{"formula": "amorphous Ta2O5 surface bearing 4.7 OH groups per nm²", "case": "reaction [C4H9S]* + HfCl4 → Cl* + [C4H9S]HfCl3 at a full inhibitor layer of butanethiol (bound by BuSH + OH* → C4H9S* + H2O; 3.1 per nm²), 10 Pa gas pressure, 1.27 nm² cell", "xc": "transition-state theory on HSE06-D3(BJ)//r2SCAN+rVV10", "remark": "not checked against measurements; a lower path may exist; from a constrained structure, not a true saddle; one patch of a glass that a learned potential made; the products lie above the transition state; the slab has a lower form; the top may be a constrained point on the way into the layer; with estimated vibrations", "log10 of the rate constant of the reaction from the adsorbed state in s⁻¹ (250 °C)": 1.2}
{"formula": "carbon dangling bond back-bonded to three silicon atoms near the interface of SiO2 on the polar basal faces of 4H-SiC (model #3)", "case": "0.9 Å into the 4H-SiC from its (000-1) carbon-face interface with SiO2 (interface 2)", "xc": "r²SCAN", "remark": "one site in one model; the same calculation in HSE06 failed its lab check", "transition level above valence band of 4H-SiC (0/-1) [eV]": 1.32}
{"formula": "low-density amorphous InGaZnO4 (4.75 g/cm³)", "case": "O atom (bonded to 2 Ga and 1 Zn; 2.81 Å from the defect) at an O vacancy holding one H (charge -1; as H on metal; the missing O was bonded to 1 Ga and 2 Zn; nearest metals Ga at 1.8 Å, Zn at 2.3 Å, Zn at 2.7 Å, In at 3.1 Å and Ga at 3.8 Å)", "xc": "r²SCAN", "remark": "not checked against measurements; a learned potential made the glass; metals trap two of the electrons, and in HSE06 such forms are almost never as stable as charge +1; without the cell's charged background, about 0.2 eV higher per unit of positive charge; with the core hole its sign may differ", "initial-state O 1s binding-energy shift (relative to its element's mean in the defect-free film) [eV]": 0.71, "initial-state O 1s binding-energy shift (relative to the same atom without the defect) [eV]": -0.53}
{"formula": "neutral I atom interacting with a neutral Pt atom in vacuum", "case": "energies in the center-of-mass system, collision at zero impact parameter, lowest state found", "xc": "scalar-relativistic PBE0", "remark": "not checked against measurements", "distance of closest approach (at 300 eV) [Å]": 1.024, "distance of closest approach (at 1000 eV) [Å]": 0.769, "distance of closest approach (at 3000 eV) [Å]": 0.566}
{"formula": "bare cubic TaN(100), distorted", "xc": "r2SCAN+rVV10", "remark": "the thin slab distorts; the surface is metastable, as it has a lower form", "work function [eV]": 3.3}
{"formula": "the first transition state in the aqueous cleavage of the Si-O bond of Si(OSi(OH)3)F2-OSi(OH)3 (a cluster model of SiO2) by H3PO4", "case": "3 further explicit waters, etchant at 1 mol/L, associative path; at this point: Si-O forms", "xc": "B3LYP-D4/C-PCM", "Si-O distance (bond to the leaving group) [Å]": 1.616, "magnitude of the imaginary frequency [cm-1]": 138, "Si-O distance (forming bond) [Å]": 2.264, "angle between the forming bond and the bond to the leaving group [degrees]": 81}
{"formula": "Si0.5Ge0.5(100), with OH on each dimer's Si and H on its Ge, on alternate sides of the row", "case": "etch step (*Ge)(*GeH)(*Si)Si(OH) + HF(g) → (*GeH)(*Si)SiF(OH) + *GeH (HF breaking the Si-Ge back bond), at the Si that starts bonded to O at 1.66, Si at 2.36, Ge at 2.39 and Ge at 2.47 Å, whose 2.39 Å bond breaks, 1.22 nm² cell", "xc": "r2SCAN+rVV10", "remark": "one random arrangement of the alloy", "zero-point correction to the activation barrier (from the adsorbed state) [eV]": -0.14, "zero-point correction to the transition-state energy (relative to the separated reactants) [eV]": -0.06, "zero-point correction to the adsorption energy before reaction [eV]": 0.08, "zero-point correction to the reaction energy (from the separated reactants to the product) [eV]": 0.03}
{"formula": "CHF3 adsorbed on bare β-Si3N4(0001)", "case": "coverage 0.67 per nm², reacted: split into CHF (on N) and 2 × F (on Si), 2 C-F bonds opened", "xc": "HSE06-D3//r2SCAN+rVV10", "remark": "not checked against measurements; the surface is metastable, as it has a lower form; other products may be lower", "reactive adsorption energy from the gas (negative if exothermic) [eV]": -5.15}
{"formula": "reaction Ru(EtCp)(dmpd)* → Ru(dmpd)* + (EtCp)* on Ru(0001) precovered with 0.6 dmpd per nm²", "case": "1.59 nm² cell, dmpd: 2,4-dimethylpentadienyl", "xc": "harmonic transition-state theory on r2SCAN+rVV10//rev-vdW-DF2", "remark": "the same calculation in rev-vdW-DF2 missed its lab check on clean surfaces' barriers; DFT didn't follow the whole path; the saddle is mainly another motion than the bond's breaking; may be too fast, as any rise to the separated fragments isn't counted", "log10 of the forward rate constant in s⁻¹ (200 °C)": -0.5, "log10 of the forward rate constant in s⁻¹ (300 °C)": 1.7, "log10 of the forward rate constant in s⁻¹ (400 °C)": 3.3}
{"formula": "cubic BN", "sg": "F-43m, no. 216", "case": "silicon replacing boron (SiB), q = +1, no scattering by free electrons or holes", "xc": "HSE06 (partly with r2SCAN force constants) + T-matrix and Boltzmann transport", "remark": "the same calculation in r2SCAN missed its lab check on dopants that give free carriers; the defect's scattering is probably a little low", "threshold defect concentration (lowering the lattice thermal conductivity at 300 K by 10%) [cm⁻³]": 9.8e+18, "threshold defect concentration (lowering the lattice thermal conductivity at 300 K by 50%) [cm⁻³]": 2e+20}
{"formula": "clean Mo(110) surface", "case": "one impact of a neutral 25 eV Ar atom, normal incidence, impact parameters 1.56 and 1.68 Å to two top-layer Mo atoms, slab at 0 K, depth measured from the topmost host atom, positive inward", "xc": "r2SCAN molecular dynamics", "remark": "one trajectory, not a mean", "kinetic energy of the projectile (at 49.7 fs) [eV]": 0.83, "kinetic energy of the projectile (at 118.2 fs) [eV]": 1.70, "kinetic energy of the projectile (at 139.9 fs) [eV]": 2.06, "kinetic energy of the projectile (at 160.2 fs) [eV]": 2.20, "kinetic energy of the projectile (at 199.8 fs) [eV]": 2.24}
{"formula": "monolayer SnS2 on monolayer GaS in antiparallel AbbA AcB stacking", "case": "stacking listed bottom to top, anions in uppercase, layers strained to a common in-plane lattice constant", "xc": "rev-vdW-DF2", "remark": "not checked against measurements", "electrostatic potential step (vacuum above minus below) [mV]": -31.0}